First-principles data

Crystal & System & Theory & Remark & Result \\
\hline
wurtzite-structure GaN containing 37.5 at.% zinc and 12.5 at.% molybdenum relative to total cations & stress-free, Ga₂₄Zn₁₈Mo₆N₄₈ SQS supercell, one configuration, monodomain & HSE06 & not checked against measurements; only r2SCAN+rVV10 found the lowest electronic state & piezoelectric constant e33 0.50 C/m²; piezoelectric constant e31 -0.19 C/m²; piezoelectric constant e15 -0.10 C/m²; piezoelectric constant e31,f of a clamped film -0.37 C/m² \\
wurtzite-type ZnS with magnesium substituted on 50% of the cation sites & stress-free, Zn₂₄Mg₂₄S₄₈ SQS supercell, one configuration, monodomain & HSE06 & not checked against measurements & piezoelectric constant e33 0.40 C/m²; piezoelectric constant e31 -0.20 C/m²; piezoelectric constant e15 -0.15 C/m²; piezoelectric constant e31,f of a clamped film -0.35 C/m² \\
vacancy-compensated, anion-doped Pca2₁ Hf₀.₅Zr₀.₅O₂ with N on 3.12% of anion sites and 1.56% of O sites empty & biaxially strained (+2%) (111) film, one Hf₁₆Zr₁₆O₆₁N₂ special quasi-random supercell, monodomain state, direction 1 the long axis and direction 3 the polar axis, with P measured from fluorite & PBEsol & not checked against measurements & piezoelectric constant e33 -1.14 C/m²; piezoelectric constant e31 -2.14 C/m²; piezoelectric constant e32 -1.65 C/m²; piezoelectric constant e15 -0.38 C/m²; piezoelectric constant e24 0.67 C/m² \\
Pca2₁ HfO₂ with Si on 6.25% and Ti on 6.25% of the cation sites & at zero stress, single quasirandom Hf₂₈Si₂Ti₂O₆₄ supercell without domain walls, tensor axes: 1 long axis, 3 along P (P = 0 in fluorite) & r2SCAN & not checked against measurements; the polar phase is strongly distorted & piezoelectric constant e33 -2.97 C/m²; piezoelectric constant e31 -3.56 C/m²; piezoelectric constant e32 -1.24 C/m²; piezoelectric constant e15 -0.45 C/m²; piezoelectric constant e24 0.56 C/m² \\
Pca2₁ HfO₂ with Y on 6.25% and P on 6.25% of the cation sites & at zero stress, single quasirandom Hf₂₈Y₂P₂O₆₄ supercell without domain walls, tensor axes: 1 long axis, 3 along P (P = 0 in fluorite) & r2SCAN & not checked against measurements & piezoelectric constant e33 -1.52 C/m²; piezoelectric constant e31 -1.38 C/m²; piezoelectric constant e32 -1.60 C/m²; piezoelectric constant e15 -0.05 C/m²; piezoelectric constant e24 0.28 C/m² \\
Y,H-codoped polar orthorhombic Hf₀.₅Zr₀.₅O₂ (Pca2₁) with Y on 6.25% of cation sites and H on 3.12% of anion sites & at zero stress, single quasirandom Hf₁₅Zr₁₅Y₂O₆₂H₂ supercell without domain walls, tensor axes: 1 long axis, 3 along P (P = 0 in fluorite) & r2SCAN & not checked against measurements & piezoelectric constant e33 -1.28 C/m²; piezoelectric constant e31 -1.64 C/m²; piezoelectric constant e32 -1.57 C/m²; piezoelectric constant e15 -0.24 C/m²; piezoelectric constant e24 0.63 C/m² \\
Sc,H-codoped polar orthorhombic Hf₀.₅Zr₀.₅O₂ (Pca2₁) with Sc on 3.12% of cation sites and H on 1.56% of anion sites & at zero stress, single quasirandom Zr₁₆Hf₁₅ScO₆₃H supercell without domain walls, tensor axes: 1 long axis, 3 along P (P = 0 in fluorite) & PBEsol & not checked against measurements & piezoelectric constant e33 -1.36 C/m²; piezoelectric constant e31 -1.47 C/m²; piezoelectric constant e32 -1.54 C/m²; piezoelectric constant e15 -0.24 C/m²; piezoelectric constant e24 0.69 C/m² \\
orthorhombic Pca2_1 ZrO₂:Sr (3.12% of cation sites) with compensating vacancies on 1.56% and additional uncompensated vacancies on 3.12% of the O sites & at zero stress, single quasirandom Zr₃₁SrO₆₁ supercell without domain walls, tensor axes: 1 long axis, 3 along P (P = 0 in fluorite) & r2SCAN+rVV10 & not checked against measurements & piezoelectric constant e33 -1.89 C/m²; piezoelectric constant e31 -1.17 C/m²; piezoelectric constant e32 -1.78 C/m²; piezoelectric constant e15 -0.16 C/m²; piezoelectric constant e24 0.66 C/m² \\
polar orthorhombic (Pca21) Hf0.5Zr0.5O2 with Y on 3.12% of the cation sites and P on 3.12% of the cation sites & stress-free, one quasi-random Hf15Zr15YPO64 cell, single domain, axis 1 the long one and 3 along the polarization as counted from fluorite & PBEsol & not checked against measurements & piezoelectric constant e33 -1.23 C/m²; piezoelectric constant e31 -1.57 C/m²; piezoelectric constant e32 -1.50 C/m²; piezoelectric constant e15 -0.18 C/m²; piezoelectric constant e24 0.71 C/m² \\
Hf₀.₅Zr₀.₅O₂:Tm (Pca2₁, 6.25% cation-site substitution, 1.56% of O sites vacant for charge balance) & at zero stress, single quasirandom Hf₁₅Zr₁₅Tm₂O₆₃ supercell without domain walls, tensor axes: 1 long axis, 3 along P (P = 0 in fluorite) & PBEsol & not checked against measurements & piezoelectric constant e33 -1.30 C/m²; piezoelectric constant e31 -1.22 C/m²; piezoelectric constant e32 -1.46 C/m²; piezoelectric constant e15 -0.18 C/m²; piezoelectric constant e24 0.70 C/m² \\
Hf₀.₅Zr₀.₅O₂:Na (Pca2₁, 6.25% cation-site substitution, 4.69% of O sites vacant for charge balance) & at zero stress, single quasirandom Hf₁₅Zr₁₅Na₂O₆₁ supercell without domain walls, tensor axes: 1 long axis, 3 along P (P = 0 in fluorite) & PBEsol & not checked against measurements & piezoelectric constant e33 -0.66 C/m²; piezoelectric constant e31 0.43 C/m²; piezoelectric constant e32 -1.38 C/m²; piezoelectric constant e15 0.19 C/m²; piezoelectric constant e24 0.69 C/m² \\
polar orthorhombic (Pca21) Hf0.5Zr0.5O2 with Al on 3.12% of the cation sites, Gd on 3.12% of the cation sites and compensating vacancies on 1.56% of the O sites & stress-free, one quasi-random Hf15Zr15AlGdO63 cell, single domain, axis 1 the long one and 3 along the polarization as counted from fluorite & LDA & not checked against measurements & piezoelectric constant e33 -1.63 C/m²; piezoelectric constant e31 -1.20 C/m²; piezoelectric constant e32 -1.49 C/m²; piezoelectric constant e15 -0.10 C/m²; piezoelectric constant e24 0.84 C/m² \\
cation-deficient wurtzite ZnO with 4.17% of cation sites vacant to compensate Ce on 4.17% of cation sites & stress-free, Zn₄₄Ce₂O₄₈ SQS supercell, one configuration, monodomain & PBEsol & not checked against measurements & piezoelectric constant e33 1.07 C/m²; piezoelectric constant e31 -0.65 C/m²; piezoelectric constant e15 -0.50 C/m²; piezoelectric constant e31,f of a clamped film -1.16 C/m² \\
wurtzite ZnS with Ca on 8.33% of the cation sites & stress-free, one quasi-random Zn44Ca4S48 cell, single domain & r2SCAN+rVV10 & not checked against measurements & piezoelectric constant e33 0.60 C/m²; piezoelectric constant e31 -0.22 C/m²; piezoelectric constant e15 -0.14 C/m²; piezoelectric constant e31,f of a clamped film -0.49 C/m² \\
Pca2₁ HfO₂ with Y on 6.25% and Mo on 3.12% of the cation sites & at zero stress, single quasirandom Hf₂₉Y₂MoO₆₄ supercell without domain walls, tensor axes: 1 long axis, 3 along P (P = 0 in fluorite) & r2SCAN & not checked against measurements & piezoelectric constant e33 -1.43 C/m²; piezoelectric constant e31 -2.28 C/m²; piezoelectric constant e32 -1.68 C/m²; piezoelectric constant e15 -0.33 C/m²; piezoelectric constant e24 0.66 C/m² \\
polar orthorhombic (Pca21) ZrO2 with La on 12.5% of the cation sites and W on 6.25% of the cation sites & stress-free, one quasi-random Zr26La4W2O64 cell, single domain, axis 1 the long one and 3 along the polarization as counted from fluorite & LDA & not checked against measurements & piezoelectric constant e33 -2.19 C/m²; piezoelectric constant e31 -0.79 C/m²; piezoelectric constant e32 -0.73 C/m²; piezoelectric constant e15 -0.01 C/m²; piezoelectric constant e24 1.18 C/m² \\
HfO₂:La (Pca2₁, 6.25% cation-site substitution, 1.56% of O sites vacant for charge balance) & biaxially strained (+3%) (111) film, one Hf₃₀La₂O₆₃ special quasi-random supercell, monodomain state, direction 1 the long axis and direction 3 the polar axis, with P measured from fluorite & PBEsol & not checked against measurements & piezoelectric constant e33 -2.48 C/m²; piezoelectric constant e31 -4.55 C/m²; piezoelectric constant e32 -3.02 C/m²; piezoelectric constant e15 -0.67 C/m²; piezoelectric constant e24 0.64 C/m² \\
Hf₀.₇₅Zr₀.₂₅O₂ (Pca2₁) doped with Si at 6.25% of the cation sublattice & at zero stress, single quasirandom Hf₂₃Zr₇Si₂O₆₄ supercell without domain walls, tensor axes: 1 long axis, 3 along P (P = 0 in fluorite) & r2SCAN & not checked against measurements & piezoelectric constant e33 -2.29 C/m²; piezoelectric constant e31 -3.05 C/m²; piezoelectric constant e32 -1.62 C/m²; piezoelectric constant e15 -0.68 C/m²; piezoelectric constant e24 0.69 C/m² \\
Sc,Cl-codoped polar orthorhombic ZrO₂ (Pca2₁) with Sc on 6.25% of cation sites and Cl on 3.12% of anion sites & at zero stress, single quasirandom Zr₃₀Sc₂O₆₂Cl₂ supercell without domain walls, tensor axes: 1 long axis, 3 along P (P = 0 in fluorite) & LDA & not checked against measurements & piezoelectric constant e33 -1.89 C/m²; piezoelectric constant e31 -1.31 C/m²; piezoelectric constant e32 -1.74 C/m²; piezoelectric constant e15 -0.23 C/m²; piezoelectric constant e24 0.68 C/m² \\